Simulation summary

Crystal & Space group & Method & Absorption cross section per unit volume of a small sphere in water from 400 to 700 nm [μm²/μm³] & Absorption cross section per unit volume of a small sphere in water from 700 to 1350 nm [μm²/μm³] \\
\hline
Pd5Cu3 & Cmmm & r²SCAN & 19 & 4.0 \\
WMo$_2$Te$_2$Se$_2$S$_2$ & P3m1 & r2SCAN+rVV10 & 5.7 & 0.95 \\
PdZr$_2$Se$_6$ & C2/m & r2SCAN+rVV10 & 11 & 7.4 \\
Ca5Ag6In & Immm & r²SCAN & 37 & 3.8 \\